First-principles data

When the (112̄0) facet of yttrium scandium aluminum nitride YScAlN₃ (P3m1) (6.3 Å film) is calculated with LDA, the ionization energy is 3.64 eV.

We ran HSE06 on ScAlNb2O8 (C222) and found that its calculated band gap is 3.25 eV.

We ran r2SCAN on the (11-20) surface of KBiS2 (R-3m) (6.1 Å film) and found that its surface energy is 0.58 J/m2.

We ran PBEsol on the (100) surface of TaNO (C2/m) (12.4 Å film) and found that its mean distance to the nearest neighbour is 1.929 Å, its distance between the film's outermost nuclei is 10.87 Å and its shortest distance between two atoms is 1.885 Å.

When the copper zinc indium selenide CuZn₂InSe₄ (Fmm2) is calculated with PBE+D3, the volume is 23.8 Å³/atom.

When C₂GeSi₂Sn (P3m1) is calculated with PBE+D3(BJ), the density of states within about 0.4 eV of the Fermi level is 0.114 states/eV per atom.

We ran MACE-MPA-0 (machine-learned potential) on GeN₄Si₂ (Pm) and found that its volume is 11.2 Å³/atom.

We ran PBE+D3(BJ) on a tin substitutional on boron (SnB) in B₂S₂Te (I4₁md) (1 in 12) (remark: doubtful: it includes the strain energy of another functional's geometry) and found that its substitution energy is 1.66 eV.

We ran PBEsol on the cadmium zinc gallium oxide CdZnGa₄O₈ (F4̄3m) and found that its lattice constant a is 8.494 Å, its density is 6.338 g/cm³, its mean distance to the nearest neighbour is 2.002 Å and its mean distance from Ga to its 6 nearest neighbours is 2.007 Å.

We ran PBE on a copper substitutional on nickel (CuNi) (site 6 of 6) in Ti₂TaNi₆Pt₃ intermetallic (Pmm2) (16.7% Cu) and found that its density of states within about 0.4 eV of the Fermi level is 0.786 states/eV per atom.

We ran PET-MAD-S 1.6 (machine-learned potential) on a tin substitutional on gallium (SnGa) in Al₃AsGaP₃ (Pmm2) (1 in 4) and found that its substitution energy is 1.06 eV.

When N₂OSiTi (Cc) is calculated with HSE03, the calculated widest gap near the Fermi level is 3.543 eV and the calculated gap between filled and empty levels is 3.543 eV.

We ran HSE06@PBE on Bi₄S₃Sb₄Se₃Te₆ (Pm) and found that its calculated band gap is 0.40 eV.

When the (111) surface of SrBi3 (Pm-3m) (11.5 Å film) is calculated with PBEsol, the work function is 3.74 eV.

We ran PBE+D3(BJ) on a freestanding sheet of Mo₃S₄Se₂ (Cm) (1 layer) and found that its hole mass (harmonic mean over directions) is 0.636 m_e.

We ran PBE on GeIn₂O₇Si (Cm) (remark: doubtful) and found that its hole mass (harmonic mean over directions) is 1.688 m_e.

When a neutral tellurium-site vacancy (VTe) in potassium sodium telluride KNaTe (Pnma) (24-atom cell, from the pure elements) is calculated with vdW-DF-cx (remark: doubtful: it includes the strain energy of another functional's geometry), the formation energy is 3.75 eV.

We ran PBE on the (0 1 0) facet of CaCdZn intermetallic (Ima2) (16.0 Å film) and found that its density of states within about 0.2 eV of the Fermi level is 0.599 states/eV per atom.

We ran PBE on Ta2NbSi6 (C222) and found that its lattice constant a is 4.807 Å, its lattice constant b is 8.327 Å and its lattice constant c is 6.602 Å.

When a freestanding sheet of Bi₂STe₂ (R3m) (2 layers) is calculated with MACE-MPA-0+D3(BJ) (machine-learned potential), the cleavage energy is 0.42 J/m2.

When the hafnium titanium zirconium nitride HfTiZr₃N₅ (Imm2) is calculated with r2SCAN, the density of states within about 0.4 eV of the Fermi level is 0.341 states/eV per atom.

When a (101̄0) surface slab of boron phosphide (about 8 Å thick, with Ga for the outermost B) is calculated with PBE, the work function is 4.42 eV.

When the niobium tungsten silicide NbW₂Si₆ (C222) is calculated with PBEsol, the lattice constant a is 4.671 Å, the lattice constant b is 8.036 Å and the lattice constant c is 6.534 Å.

When a nitrogen substitutional on oxygen (NO) in alpha-quartz silicon dioxide (P3₂21) (1 in 18) is calculated with HSE06@PBE, the calculated widest gap near the Fermi level is 3.592 eV, the calculated gap between filled and empty levels is 2.830 eV, the net spin moment of the cell is 1 μB and the largest spin moment on one atom is 0.284 μB. When undoped SiO2 (quartz, P3121) is measured, the band gap is 9.0 eV (approximate).

We ran PBE+D3(BJ) on a freestanding sheet of zirconium molybdenum sulfide ZrMoS₄ (Pmmn) (1 layer) and found that its work function is 6.14 eV.

We ran PBEsol on the gallium(III) arsenide (1 1 0) surface (10.1 Å film) and found that its mean distance to the nearest neighbour is 2.450 Å, its distance between the film's outermost nuclei is 8.520 Å and its shortest distance between two atoms is 2.432 Å.

We ran PBEsol on GePt₆SiTa (P6̄) and found that its formation energy is -0.45 eV/atom.

When a (001) surface slab of magnesium manganese germanide MgMnGe (about 13 Å thick) is calculated with LDA (remark: doubtful), the density of states within about 0.2 eV of the Fermi level is 0.573 states/eV per atom and the spin polarisation near the Fermi level is -21.71 %.

When B substituting for Si (next to 1 C) in Si3CGe2 (P3m1) (1 in 12) is calculated with PET-OMAD-S (machine-learned potential), the substitution energy is -0.15 eV.

When the (1 0 0) facet of bismuth tantalum telluride BiTaTe₄ (Pmn2₁) (5.8 Å film) is calculated with PBEsol, the ionization energy is 4.78 eV.

We ran r2SCAN on a neutral oxygen interstitial (Oᵢ) in AlAsGaP (Pmm2) (32-atom cell, from the pure elements) (remark: doubtful: it includes the strain energy of another functional's geometry) and found that its formation energy is -2.11 eV.

When CoNiGeSi (Pmn21) is calculated with PBEsol, the formation energy is -0.45 eV/atom.